Computed values

amorphous SiO2 with 4.1 F per nm², etch step (*O)2SiF2 + CF3(g) → (*O)SiF2(CF3) + *O• (CF3• breaking the Si-O back bond, from the Si side), at a site with one Si that starts bonded to F at 1.56, F at 1.58, O at 1.60 and O at 1.61 Å, whose 1.61 Å bond breaks, 1.45 nm² cell by HSE06-D3(BJ)//r2SCAN+rVV10 (remark: not checked against measurements; one patch of a glass that a learned potential made; one site of one small amorphous model; the surface is metastable, as it has a lower form) → adsorption energy E_ads before reaction (negative = exothermic) -0.22 eV
otherwise H-covered Ge(110), reaction GeH3Cl(g) → GeH3* + Cl* (dissociative adsorption) at two bonded surface atoms (bare Ge and bare Ge), 1.36 nm² cell by rev-vdW-DF2//r2SCAN+rVV10 (remark: not checked against measurements) → E_ads before reaction (negative = bound) -0.38 eV, reaction energy with the separated reactants as the zero of energy, to the product -1.62 eV